Calculated properties

amorphous Si3N4 with surface densities of 4.3 NH2 and 4.3 NH per nm², reaction N-H* + Ru(tmm)(CO)3 → N-Ru(CO)3(tmm·H)* (Ru(tmm)(CO)3 = tricarbonyl(trimethylenemethane)ruthenium) at a full inhibitor layer of HCOOH (bound by HCOOH + NH2* → CHO2* + NH3; 4.3 per nm²), lateral cell area: 1.16 nm² by rev-vdW-DF2//r2SCAN+rVV10 (remark: not checked against measurements; its edge-sharing tetrahedra may be unusually reactive; one patch of a glass that a learned potential made; the slab has a lower form) => reaction energy (from the separated reactants to the adsorbed products) -0.01 eV
surface reaction cyclo[CCCHCHCHCH](ads) → cyclo[CCCCHCHCH](ads) + H(ads) on Ir(111) by RPBE//rev-vdW-DF2 (remark: not checked against measurements) => reaction energy (each species adsorbed separately) 0.81 eV